Computed values

compound, symmetry, theory, magnetic moment [μB per atom]
CaBi2RuO6, #5, r²SCAN, 0.0